DFT results

At the LAK + Landauer transport level, the Σ37 (43-70)[0001] symmetric tilt grain boundary in hcp Ru (remark: the same calculation in r2SCAN missed its lab check; may depend on the cell's size; the boundary changed form in its last relaxation) shows an area-specific resistance of 0.302 fΩ m², a 1 − T̄ (T̄ = mean electron transmission probability) of 30.8 % and a specific Landauer conductance (per unit area) of 1.021 ×10¹⁵ S/m².